compound & space group & case & functional & remark & γ$_{surf}$ [J m-2] \\
\hline
Y2Zr2N3 & R-3m & (01-18) surface & PBEsol & - & 1.2 \\
LiNbO3-type NiTiO$_3$ & - & (10$\bar{1}$4) face & r2SCAN+U & may be polar & 2.1 \\
Ag4CdIn & F-43m & (331) surface & r²SCAN & perhaps lowered by a distortion & 0.7 \\
CaCdPb & P$\bar{6}$2m, hexagonal & (10$\bar{1}$1) face & r²SCAN & - & 0.7 \\
Mo3Fe3C & Fd-3m & (110) surface & r²SCAN & - & 2.8 \\
Li$_2$SrAg$_2$ & P4/mmm, tetragonal & (111) face & PBEsol & - & 0.6 \\
ordered Ga$_{0.5}$Al$_{0.5}$O & Ima2, orthorhombic & (101) face & r²SCAN & - & 0.8 \\
MgHgZn$_2$O$_4$ & I$\bar{4}$2m, tetragonal & (112) face & r²SCAN & - & 1.2 \\
AsTeSe$_2$ & P1, triclinic & ($\bar{1}$11) face & r2SCAN+rVV10 & - & 0.1 \\
K$_2$AlF$_5$ & P4/mmm, tetragonal & (211) face & r²SCAN & - & 0.4 \\
Rb$_6$MgCl$_8$ & Fm$\bar{3}$m, cubic & (100) face & r²SCAN & - & 0.1 \\
LiErS$_2$ & R$\bar{3}$m, rhombohedral & (0001) face & r²SCAN & - & 0.4 \\
Nb$_5$Al & Cmmm, orthorhombic & (131) face & r²SCAN & - & 2.2 \\
CsSn$_6$Te$_8$ & Immm, orthorhombic & (100) face & r2SCAN+rVV10 & - & 0.3 \\
CuSc$_2$Se$_4$ & Fd$\bar{3}$m, cubic & (310) face & r2SCAN+rVV10 & - & 0.7 \\
BaIr$_2$In$_5$ & Immm, orthorhombic & (010) face & r²SCAN & - & 0.8 \\